| Formula | Symmetry | Case | Functional | Remark | ΔE_b for hole capture, q = 0 (classical, from potential energy curves along the configuration coordinate) [eV] |
|---|---|---|---|---|---|
| silicon-I | - | Cr–Ga complex (Cr_i–Ga_Si), total magnetization (μB): 4 for q = +1, 5 for q = 0 | HISS | the carrier changes its orbital on the way; from an extrapolated curve; such barriers missed their lab check, and real ones can be far lower | 0.35 |
| alpha-quartz SiO2 | P3221 | B on Si's site next to interstitial Cu, net spin 1 μB at charge +1 and 0 μB at charge 0 | HISS | from an extrapolated curve; such barriers missed their lab check, and real ones can be far lower | 1.07 |